compound, space group, theory, atomic volume [A^3/atom]
CaY2O4, Fd-3m, AM05, 15.7